Simulation summary

## Ta on CdS(000-1)
r2SCAN with HSE06 band edges results
remark: this method failed a lab check: a barrier's change between two contacts on one III–V crystal; this method failed a lab check: a barrier's change between two nitrides or other such compounds on Si or Ge
φ_Bn: 0.0330 eV
φ_Bp: 2.13 eV

## L12 Cu₃Al [Pm-3m]
r2SCAN results
shear modulus μ: 49 GPa
elastic modulus (E): 132 GPa
experiment: Cu3Al (bcc, Im-3m): Young's modulus 81.4 GPa (polycrystal, 873 K)

## orthorhombic SrSn(111)/cubic SiGe(110) interface
r2SCAN+rVV10 with HSE06 band edges results
remark: this method failed a lab check: a barrier's change between two metals on one substrate
φ_Bn: 0.932 eV
φ_Bp: 0.0763 eV

## monoclinic zirconia(11-1) deposited on orthorhombic silver thiophosphate (100)
r2SCAN+rVV10 results
interface separation energy: 0.687 J m-2
minimum distance across the interface d_min: 2.17 angstrom
interface dipole Δ: 0.533 eV

## hexagonal zirconium(10-10) deposited on rhombohedral aluminum fluoride (01-12)
r2SCAN+rVV10 results
remark: this method failed a lab check: work of separation
interface separation energy: 0.901 J m-2

## R-3c Zr3O(0001) on Pmc21 AlGaN2(100) [wurtzite (11-20)]
r2SCAN+rVV10 with HSE06 band edges results
remark: this method failed a lab check: a barrier's change between two metals on one substrate
φ_Bn: 1.64 eV
φ_Bp: 2.75 eV

## Fm-3m Au(111) on I41/a ZrGeO4(001)
r2SCAN+rVV10 with HSE06 band edges results
remark: this method failed a lab check: a barrier's change between two metals on one substrate
φ_Bn: 1.86 eV
φ_Bp: 3.97 eV

## Pm-3m LuPd(100) on I-42m Cu2ZnGeSe4(001)
r2SCAN+rVV10 results
minimum distance across the interface d_min: 2.63 angstrom
interface dipole Δ: -1.31 eV

## rutile ruthenium dioxide (101) deposited on hexagonal CaAgAs(10-10)
r2SCAN+rVV10 results
remark: this method failed a lab check: work of separation
interface separation energy: 1.70 J m-2

## Cu2SnTe3 [Imm2], (010) surface
r2SCAN+rVV10 results
WF: 4.55 eV

## orthorhombic platinum monogermanide (011) deposited on orthorhombic calcium hydride (001)
r2SCAN+rVV10 results
minimum distance across the interface d_min: 1.68 angstrom
interface dipole Δ: 2.37 eV

## hexagonal SrAg₅(11-21) deposited on c-BN(100)
r2SCAN+rVV10 results
minimum distance across the interface d_min: 2.22 angstrom

## tin selenide (010) [Cmcm] deposited on antifluorite sodium telluride (110), coincidence cell 3
r2SCAN+rVV10 results
interface separation energy: 0.353 J m-2
minimum distance across the interface d_min: 3.16 angstrom
interface dipole Δ: 0.413 eV

## D03 Fe3Ga [Fm-3m], (110) surface
r2SCAN results
WF: 4.73 eV

## orthorhombic dicalcium silicide (001)/orthorhombic zinc silicon nitride (010) heterostructure
r2SCAN+rVV10 with HSE06 band edges results
band offset VBM(film) − VBM(substrate): 2.49 eV
band offset CBM(film) − CBM(substrate): -1.71 eV

## fcc silver(110)/hexagonal molybdenum ditelluride (0001) interface, coincidence cell 2
r2SCAN+rVV10 with HSE06 band edges results
remark: this method failed a lab check: a barrier's change between two metals on one substrate
φ_Bn: 0.253 eV
φ_Bp: 0.956 eV